Computed values

compound; symmetry; functional; result
Bi2CaS2Te2; No. 166; rev-vdW-DF2; energy above the lowest-energy combination of other phases 30 meV/atom
BF4IMg; No. 15; r²SCAN; energy above the lowest-energy combination of other phases 57 meV/atom
KMn2P2; I4/mmm; r²SCAN; "energy above the lowest-energy combination of other phases -36 meV/atom; DOS(E_F) 0.33 per eV per atom"
zinc selenite; No. 148; r2SCAN+rVV10; energy above the lowest-energy combination of other phases 45 meV/atom
BeFI; No. 14; HSE06+D3; energy above the lowest-energy combination of other phases 37 meV/atom
Ba5(O2)4(OH)2; P1; r²SCAN; energy above the lowest-energy combination of other phases 15 meV/atom
BiPoS2Sb; No. 14; r2SCAN+rVV10; energy above the lowest-energy combination of other phases 52 meV/atom
titanium molybdenum boride (TiMo4B15); No. 160; PBE; "energy above the lowest-energy combination of other phases 60 meV/atom; DOS(E_F) 0.24 per eV per atom"
cesium nickel oxide (Cs4NiO5); No. 2; r2SCAN+U; energy above the lowest-energy combination of other phases 16 meV/atom
hafnium zirconium cobalt antimonide (Hf3Zr2CoSb3); No. 193; r2SCAN+rVV10; "energy above the lowest-energy combination of other phases 65 meV/atom; DOS(E_F) 0.55 per eV per atom"
As2S2Se; No. 36; r2SCAN+rVV10; energy above the lowest-energy combination of other phases 38 meV/atom
SrI2; C2/m; r2SCAN+rVV10; energy above the lowest-energy combination of other phases 48 meV/atom
NaCoF4; Fdd2; r2SCAN+U; energy above the lowest-energy combination of other phases 58 meV/atom
Ag2HgGeTe4; I-4; r2SCAN+rVV10; energy above the lowest-energy combination of other phases 7 meV/atom
MnNi2 intermetallic; No. 62; r²SCAN; "energy above the lowest-energy combination of other phases 56 meV/atom; DOS(E_F) 0.56 per eV per atom"
Si3O4Br2Cl2; I41; r²SCAN; energy above the lowest-energy combination of other phases 17 meV/atom